Computed values

formula, symmetry, case, functional, result, measured
rhombohedral Ga3TiO6, R3, -, vdW-DF-cx, DOS within ~0.2 eV of EF 0.379 states/eV per atom; spin polarization around the Fermi energy 92.05 %; highest spin moment of any atom 0.720 μ_B, -
orthorhombic ordered Hf0.5Ti0.5Si, Pmmm, -, SCAN, DOS within ~0.2 eV of EF 0.463 states/eV per atom; mean carrier speed at the Fermi energy 4.657 10⁵ m/s, -
HfZrN2, P-6m2, -3.6% biaxial strain in the (0001) plane, DFT (PBE), DOS within ~0.2 eV of EF 0.297 states/eV per atom; E(ε) − E(0) 59.18 meV atom⁻¹; mean biaxial stress (tension positive) -22.88 GPa, -
α′-FeCo, -, -, DFT (PBEsol), DOS within ~0.2 eV of EF 0.731 states/eV per atom; spin polarization around the Fermi energy -60.97 %; highest spin moment of any atom 2.711 μ_B; energy relative to the CuPt-type phase -110.0 meV atom⁻¹, "ordered moment 3 μB (CuZn type, for Fe, ordered state)"